Simulation summary

Task: estimate the GGA-PBEsol result for ordered Zn4Al0.5Ga0.5 (space group C2/m) (remark: doubtful: the cell and its end members may not have kept one structure).
Answer: alloy formation enthalpy from the R-3m parent compounds Zn4Al and Zn4Ga -0.056 meV per atom